First-principles data

| Compound | Symmetry | Method | Remark | Mixing enthalpy with respect to P4/nmm TiGeTe and P4/nmm TiSiTe [meV/atom] |
|---|---|---|---|---|
| Ti4SiGe3Te4 | I-42m | DFT-LDA | doubtful: it includes the strain energy of another functional's geometry | 7.188 |
| Ti2SiGeTe2 | P-4m2 | HSE06 hybrid DFT | doubtful: it includes the strain energy of another functional's geometry | 9.600 |